DFT results

ScTl2SbTe4 (P2/m), Hg substituting for Sb, 1 in 4
functional: mBEEF
calculated E_LUMO − E_HOMO: 0.000 eV